formula, system, functional, remark, result
bare (111)-oriented platinum surface, "surface Pt atom (bonded to 9 Pt, and to Cl of the adsorbate; level with the adsorbate-free surface's top heavy atom) beside reacted SiHCl3 (split into Cl3Si (on Pt) and H (on Pt)), coverage 0.94 per nm²", RPBE ΔSCF on r2SCAN+rVV10 geometries, "its lab check passed, but had no case like this; other products may be lower", "core-level Pt 4f7/2 binding energy (from the Fermi level, calibrated to one measured line) 70.84 eV; core-level Pt 4f7/2 binding-energy shift (relative to the substrate's own line) -0.22 eV"
bare (111)-oriented aluminum surface, "Pt atom (in C8H13Pt; bonded to 7 C, and to Al of the surface) of the adsorbed product of the step Pt(MeCp)Me3 → Pt(MeCp)Me2* + Me*, coverage 0.91 per nm²", RPBE ΔSCF on r2SCAN+rVV10 geometries, "its lab check passed, but had no case like this; its calibration, in a metal, may not carry over; the product may have lower forms; less sure for a transition metal in a compound", "core-level Pt 4f7/2 binding energy (from the Fermi level, calibrated to one measured line) 72.67 eV"